crystal & symmetry & case & method & remark & electron affinity [eV] \\
\hline
InAlSe$_{3}$ & - & two-dimensional (2D) nanosheet & DFT-r2SCAN & doubtful & 5.01 \\
HfZrTiS₆ & Cm & ultrathin sheet, 2 ML & HSE12s & doubtful: the run may have ended in a false, metastable or unconverged electronic or spin state & 5.40 \\
Al$_{2}$Te$_{5}$ & C2/m & two-dimensional (2D) nanosheet, 3-layer slab & DFT (LDA) & - & 4.01 \\
Ti$_{2}$TeSe$_{6}$ & - & polonium-for-tellurium substitution in a sheet, sublattice concentration 1/5 & r²SCAN+D3(BJ) & - & 5.23 \\
ZrS$_{2}$(100) surface & P2$_{1}$/m & 14.4 Å thick & EV93 & - & 4.30 \\
In2GaPSb2 & P3m1 & (11-20) surface, 8.7 Å film & r²SCAN+rVV10 & - & 3.91 \\
CuBSSe(010) surface & Cc & 14.4 Å thick & BEEF-vdW & - & 4.06 \\
BaTiS$_{4}$(110) surface & C2/c & 12.7 Å thick & optB86b-vdW & - & 3.62 \\